Formula, System, Theory, Remark, Result
a-SiO2 surface at a coverage of 4.1 OH/nm², "band of the O-H stretch of hydrogen-bonded OH bonded to Si (one mode per cell) at the reacting site after the step O-H* + O-SiMe2(NMe2)* → (O)2SiMe2* + HNMe2 (earlier: SiMe2(NMe2)2 binds at O-H and loses NMe2 as HNMe2), 1.5 nm² supercell", rev-vdW-DF2, "one small patch, and a learned potential made the glass; the product may have lower forms", avg. bond length (stretching bonds) 0.986 angstrom
bare α-Al2O3(0001), "band of the symmetric C-H stretch of CH3 bonded to Si (3 modes per cell) at the reacting site after the step SiMe3(NMe2) → SiMe3* + NMe2*, 1.4 nm² cell", rev-vdW-DF2, the product may have lower forms, avg. bond length (stretching bonds) 1.104 angstrom
H-terminated Si(100)-(2×1) (one H per dimer atom), "band of the antisymmetric Al-C stretch of CH3 bonded to Al (mixed with the rock of CH3 bonded to Al; one mode per cell) at the reacting site after the step Si-H* + AlMe3 → Si-AlMe2* + CH4, 1.2 nm² supercell", DFT-PBEsol, the product may have lower forms, avg. bond length (stretching bonds) 1.955 angstrom
(0001) face of beta-Si3N4 carrying 6.0 NH2 sites and 6.0 NH sites per nm², "band of the N-C stretch of CH2 bonded to C and N (mixed with the N-C stretch of CH3 bonded to N; rock of CH3 bonded to C; 2 modes per cell) at the reacting site after the step N-H* + Hf(NEtMe)4 → N-Hf(NEtMe)3* + HNEtMe, 1.5 nm² supercell", r2SCAN+rVV10, the product may have lower forms, "avg. bond length (stretching bonds) 1.453 angstrom; k_∥ (Cartesian, interatomic, along the bond) 18.4 eV/Å²; assigned motion's contribution to the vibrational band 22 %"
(110)-oriented germanium with hydrogen surface termination outside the reaction site, "band of the Si-H stretch of SiH2 bonded to Ge and Si (2 modes per cell) at the reacting site after the step Si2H6(g) → Si2H5* + H* (at two bonded surface atoms (bare Ge and bare Ge)), 1.4 nm² supercell", rev-vdW-DF2, the product may have lower forms, avg. bond length (stretching bonds) 1.503 angstrom
"hydroxylated β-Ga2O3(010), with 5.8 terminal OH and 5.8 bridging OH per nm²", "band of the O-H stretch of hydrogen-bonded OH bonded to two Ga (the 3rd highest in wavenumber of 4 such; 2 modes per cell), 1.4 nm² cell", r2SCAN+rVV10, -, avg. bond length (stretching bonds) 0.989 angstrom; d_HB(H···O) 1.75 angstrom
bare AlN(10-10), "band of the Mo-N stretch of N bonded to two Al and Mo (one mode per cell) at the reacting site after the step MoO2Cl2 → MoO2Cl* + Cl*, 0.9 nm² supercell", rev-vdW-DF2, the product may have lower forms, avg. bond length (stretching bonds) 1.837 angstrom
GaN(0001) with OH and H2O coadsorbed in a 3:1 ratio and occupying all top-layer Ga sites, "band of the O-H stretch of hydrogen-bonded OH2 bonded to Ga (the 4th highest in wavenumber of 5 such; 2 modes per cell), 1.0 nm² supercell", r2SCAN+rVV10, the slab has an unscreened polarization field, "avg. bond length (stretching bonds) 1.018 angstrom; k_∥ (Cartesian, interatomic, along the bond) 28.1 eV/Å²; d_HB(H···O) 1.66 angstrom"